Computed values

When zinc-blende ZnO (-1.6% (110) biaxial strain) is calculated with MACE-MPA-0 (machine-learned potential), the energy relative to the unstrained cell is 4.141 meV/atom and the mean in-plane stress, positive in tension is -3.345 GPa.

When PbCdSn₂Se₄ [C2/m, No. 12] (+1.5% (010) biaxial strain) is calculated with r2SCAN+rVV10, the energy relative to the unstrained cell is 3.287 meV/atom and the mean in-plane stress, positive in tension is 1.287 GPa.

When Cs₂SrCdCl₆ [Fm3̄m, No. 225] (-0.8% (110) biaxial strain) is calculated with r2SCAN, the energy relative to the unstrained cell is 0.617 meV/atom and the mean in-plane stress, positive in tension is -0.385 GPa.

We ran MACE-MPA-0 (machine-learned potential) on Sc₂InGaO₆ [P3̄m1, No. 164] (-3% [0001] uniaxial strain, lateral dimensions fixed) and found that its energy relative to the unstrained cell is 8.684 meV/atom and its uniaxial stress, positive in tension is -7.576 GPa.

We ran PBEsol on Sr2AlNbO6 [I4/m] (+1.2% uniaxial strain along [110]) and found that its energy relative to the unstrained cell is 1.244 meV/atom and its uniaxial stress, positive in tension is 2.804 GPa.

When Li3NbO4 [I4/mmm] (+1.5% biaxial strain in the (110) plane) is calculated with LDA, the energy relative to the unstrained cell is 2.473 meV/atom and the mean in-plane stress, positive in tension is 3.754 GPa.

When cubic perovskite CsYbCl₃ (+2.4% [110] uniaxial strain, lateral dimensions fixed) is calculated with MACE-MPA-0 (machine-learned potential), the energy relative to the unstrained cell is 2.454 meV/atom and the uniaxial stress, positive in tension is 0.993 GPa.

We ran PET-OMAD-S (machine-learned potential) on B3As2Sb [I-4m2] (-1% biaxial strain in the (001) plane) and found that its energy relative to the unstrained cell is 2.224 meV/atom and its mean in-plane stress, positive in tension is -2.420 GPa.